According to DFT (LDA), TaWC in P-3m1 (remark: doubtful: it includes the strain energy of another functional's geometry) has a formation energy of -0.37 eV atom⁻¹.